Formula, System, Method, Remark, Result
amorphous form of Ga2O3, "19 O atoms (those within 4 Å of the defect) at an O vacancy holding one H (charge -1; as H on metal; the missing O was bonded to 3 Ga; nearest metals Ga at 1.6 Å, Ga at 1.9 Å, Ga at 2.1 Å, Ga at 3.2 Å and Ga at 3.4 Å)", DFT (r2SCAN), "not checked against measurements; a learned potential made the glass; metals trap two of the electrons; without the cell's charged background, about 0.2 eV higher per unit of positive charge", site-averaged initial-state O 1s CLBE shift relative to the same sites without the defect -0.07 eV
clean Ir(111), "ordered monolayer of the carboxylic acid C12H24O2 (R-COOH → RCOO* + ½ H2, R = undecyl), 3.93 molecules/nm², 1 per cell", BEEF-vdW on rev-vdW-DF2 geometries, not checked against measurements, Φ_bare 5.71 eV